Calculations on a sheet of α-PbO [P4/nmm] (1 layer) with DFT (PBE) yield an electron affinity of 1.96 eV. With r2SCAN+D3(BJ), we obtain for a sheet of Sn2SSe3 [Pc] (1 layer) (remark: doubtful) an electron affinity of 5.14 eV. Calculations on orthorhombic NbScSi2 (010) [Pmn21] (slab thickness = 13.9 Å) with vdW-DF yield an electron affinity of 1.79 eV. With DFT (PBE), we obtain for hexagonal diamond elemental tin (0001) [P63/mmc] (7.6-Å-thick slab passivated with hydrogen) an electron affinity of 4.39 eV. With DFT-LDA, we obtain for monoclinic NbHfO4 (001) [P21/c] (slab thickness = 10.6 Å) an electron affinity of 4.05 eV. With DFT (PBEsol), we obtain for orthorhombic AlSc2N3 (001) [Immm] (slab thickness = 13.7 Å) an electron affinity of 2.82 eV. With HSE06@PBE, we obtain for a sheet of WMoS2Se2 [Pm] (1 layer) an electron affinity of 3.49 eV. With HSE06+D3(BJ), we obtain for trigonal Al2NP (11-20) [P3m1] (slab thickness = 5.2 Å) an electron affinity of 3.57 eV. With rev-vdW-DF2, we obtain for a sheet of CrPS4 [C2/m] (2 layers) an electron affinity of 5.25 eV. Calculations on tetragonal ZrOSe (100) [P4/nmm] (slab thickness = 5.5 Å) with HSE06@PBE yield an electron affinity of 3.48 eV. As measured, the (10-10) surface of ZnO (P63mc) has an electron affinity of 4.6 eV (single crystal, (10-10) face, sputtered and annealed, extrapolated to time zero after annealing, ARUPS). With vdW-DF-cx, we obtain for zinc monoxide (10-10) (slab thickness = 8.5 Å) an electron affinity of 4.94 eV. Calculations on monoclinic AlGa2Li3O6 (010) [C2/m] (slab thickness = 8.6 Å) with HSE06@PBE yield an electron affinity of 2.73 eV. In the lab, Bi2Te3 (R-3m) shows an electron affinity of 5.2 eV. Calculations on a sheet of Bi2Te3 [R-3m] (1 layer) with HSEsol yield an electron affinity of 4.40 eV. Calculations on monoclinic ordered Ge0.25Si0.75 (100) [C2] (10.1-Å-thick slab passivated with hydrogen) with r2SCAN meta-GGA yield an electron affinity of 3.78 eV. Calculations on rhombohedral SnCdTe3 (11-20) [R3m] (slab thickness = 4.4 Å) with DFT-LDA yield an electron affinity of 4.23 eV. With HSE03, we obtain for the Sn_Sb defect (site 2 of 2) in a sheet of BiSb3O4Br4 (site fraction 1/6) (remark: doubtful) an electron affinity of 5.61 eV. With DFT (PBE), we obtain for trigonal ordered Si0.5Ge0.5 (11-20) [P3m1] (7.8-Å-thick slab passivated with hydrogen) an electron affinity of 3.36 eV. Measurements on SiO2 (phase not stated) find an electron affinity of 0.9 eV. Calculations on α-quartz silicon(IV) oxide (0001) [P3121] (slab thickness = 5.4 Å) with PBE+D3 yield an electron affinity of 4.89 eV. With HSE06@PBE, we obtain for rhombohedral zinc silicon nitride (11-20) [R3m] (slab thickness = 6.1 Å) an electron affinity of 3.72 eV. Calculations on a sheet of orthorhombic GaTeCl [Pnnm] (3-layer) with PBE0@PBE yield an electron affinity of 3.69 eV. Calculations on rhombohedral ordered Mg0.25Cd0.75Te (11-20) [R3m] (slab thickness = 6.9 Å) with DFT-LDA yield an electron affinity of 3.65 eV. With DFT (PBEsol), we obtain for the (010) surface of GaAl4As5 [Cm] (4.0 Å film) an electron affinity of 3.80 eV. Calculations on a sheet of paraguanajuatite (bismuth triselenide) (1-layer) with PBE+D3(BJ) yield an electron affinity of 5.01 eV. With HSE06@PBE, we obtain for orthorhombic AlGa2As2Sb (100) [Pmn21] (slab thickness = 8.2 Å) an electron affinity of 3.78 eV.